Task: estimate the MACE-MPA-0 (machine-learned potential) result for orthorhombic SnSiO₄ in Pnc2, No. 30 (remark: doubtful: the cell and its end members may not have kept one structure).
Answer: enthalpy of mixing ΔH_mix from the Pbcn end members SnO₂ and SiO₂ 97.69 meV/atom